DFT results

Sc6Ga2N [Fm-3m]; SCAN+rVV10; atomic volume: 18.6 A^3/atom
AuGaS2 [I-42d, No. 122], in the AgGaS2 lattice; DFT-r2SCAN; calculated bandgap: 0.33 eV